According to r²SCAN+rVV10//rev-vdW-DF2, CH3CH(CH3)NCCH3 on Al-terminated Ni2Al3(10-11) (remark: the same calculation in rev-vdW-DF2 missed its lab check) has a formation energy relative to CH4(g), NH3(g) and H2(g) of 3.21 eV. At the RPBE//rev-vdW-DF2 level, CC(O)CCHO on Ir(100) (remark: the same calculation in rev-vdW-DF2 missed its lab check) shows a formation energy relative to CH4(g), H2O(g) and H2(g) of 6.74 eV. According to RPBE//rev-vdW-DF2, OH(ads) on Rh(111) with an initial EtCp coverage of 1.9 per nm² (cell cross-section 1.57 nm^2) (remark: the same calculation in rev-vdW-DF2 missed its lab check on clean surfaces) has a formation energy relative to H2O(g) and H2(g) of 0.52 eV. At the rev-vdW-DF2 level, atomic H adsorbed on Al/Ni-terminated NiAl(110) precovered with 3.0 (EtCp) per nm² (cell cross-section 1.64 nm^2) (remark: this method missed its lab check on clean surfaces) shows an energy of formation from H2(g) of -0.34 eV. According to optB88-vdW//rev-vdW-DF2, atomic O on tetragonal-phase WSi2(112), Si termination, precovered by 14.5 O per nm² (cell cross-section 1.24 nm^2) (remark: the same calculation in rev-vdW-DF2 missed its lab check on clean surfaces; the surface itself rearranges; the layer rearranges into a higher form than its reference, and a lower one may exist; the layer has a lower arrangement that the search missed; may include a further rebuilding of the surface) has a formation energy relative to H2O(g) and H2(g) of -1.55 eV and a weakening of adsorption relative to the clean surface (positive if weaker) of -0.48 eV. At the HSE06 level, a vacant O site near the interface of the HfO2/SiO2 stack on the (001) face of Si (1.7 Å into the amorphous SiO2 from interface 3, the second interface of SiO2 with HfO2, at a site bonded to 2 Si, Fermi level at the VBM of Si, against O2 molecules) (remark: one site in one model; not converged with the cell's size; not checked against measurements) shows a formation energy, charge state +2 of 5.69 eV. According to r2SCAN, Zn_Al point defect close to the interface of amorphous Al2O3 on amorphous InGaZnO4 (0.4 Å into the amorphous Al2O3 from interface 2, at a site bonded to 4 O, Fermi level at the VBM of amorphous InGaZnO4, against hcp Zn and fcc Al) (remark: one site in one model; not converged with the cell's size; not checked against measurements) has a formation energy, charge state 0 of 5.94 eV. According to r²SCAN+rVV10//rev-vdW-DF2, SiH3SiH2SiH2 on N(CH3)2-covered, Si-terminated NbSi2(10-12) (N(CH3)2 coverage 3.9 nm⁻²) (cell cross-section 1.53 nm^2) (remark: the same calculation in rev-vdW-DF2 missed its lab check on clean surfaces; the layer rearranges into a higher form than its reference, and a lower one may exist; an adsorbate has partly split; an adsorbed state may be short-lived) has a formation energy relative to SiH4(g) and H2(g) of -0.53 eV and a weakening of adsorption relative to the clean surface (positive if weaker) of 1.23 eV. At the r2SCAN level, F on O's site in amorphous In-Ga-Zn oxide (In:Ga:Zn = 10:1:1) (at an O site originally bonded to Zn at 2.03 Å, In at 2.13 Å, In at 2.16 Å, In at 2.37 Å, Fermi level at the conduction band minimum, against ½F2 and ½O2) (remark: a learned potential made the glass; not checked against measurements; one site in one model; includes a lasting rearrangement of the glass) shows a formation energy of the defect in the +1 charge state of -1.62 eV. At the RPBE//rev-vdW-DF2 level, atomic O on N(CH3)2-precovered Mo(321) (3.6 N(CH3)2/nm²) (cell cross-section 1.11 nm^2) (remark: the same calculation in rev-vdW-DF2 missed its lab check on clean surfaces) shows a formation energy relative to H2O(g) and H2(g) of -1.19 eV and a weakening of adsorption relative to the clean surface (positive if weaker) of 0.23 eV. According to HSE06, a Ga vacancy near the Al2SiO5/GaN(0001) interface (1.5 Å into the GaN from interface 2, the N face, (000-1), of GaN against Al2SiO5, at a site bonded to 4 N, Fermi level at the VBM of GaN, against α-Ga) (remark: one site in one model; a hybrid's energy for a metal is a doubtful reference; not checked against measurements) has a formation energy, charge state 0 of 7.13 eV, a formation energy, charge state -1 of 8.58 eV and a formation energy, charge state -2 of 10.62 eV. According to HISS, Hf_Mo near the a-HfO2/monolayer MoS2 interface (3.0 Å into the monolayer MoS2 from interface 2, at a site bonded to 6 S, Fermi level at the VBM of monolayer MoS2, against hcp Hf and bcc Mo) (remark: one site in one model; a hybrid's energy for a metal is a doubtful reference; not checked against measurements) has a formation energy, charge state +1 of -0.67 eV, a formation energy, charge state -1 of 0.22 eV and a formation energy, charge state -2 of 1.43 eV. At the HISS level, interstitial oxygen near the interfaces of SiO2 with the two polar faces of 4H-SiC (model 3) (4.6 Å into the 4H-SiC from interface 1, the Si face, (0001), of 4H-SiC against SiO2, bonded to 1 C + 1 Si at charge 0, bonded to 3 Si at charge -2, Fermi level at the VBM of 4H-SiC, against O2 molecules) (remark: one site in one model; not checked against measurements) shows a formation energy, charge state 0 of 0.65 eV, a formation energy, charge state -1 of 4.59 eV and a formation energy, charge state -2 of 7.02 eV. According to r²SCAN+rVV10//rev-vdW-DF2, Hf(cyclo[CCHCHCHCH])(NH) adsorbed on Hf/N-terminated HfN(100) (remark: the same calculation in rev-vdW-DF2 missed its lab check) has a formation energy (reference phases: Hf(s), CH4(g), NH3(g), H2(g)) of 3.58 eV.